Computed values

With r2SCAN meta-GGA, we obtain for an Ag dopant on a Ga site in IGZO in R3m, rhombohedral (ordered model, charge q = 0) a shortest Ag–O interatomic distance of 1.98 Å, a radial force constant of the shortest Ag–O pair of 12.9 eV/Å², an Ag–O distance to the 2nd nearest O atom of 2.00 Å, a radial Ag–O force constant kr (2nd closest neighbouring O atom) of 11.0 eV/Å², an interatomic distance r(Ag–O) to the 3rd through 5th closest O atoms of 2.13 Å and a spring constant for stretching between silver and the 3rd to 5th closest oxygen atoms of 4.5 eV/Å².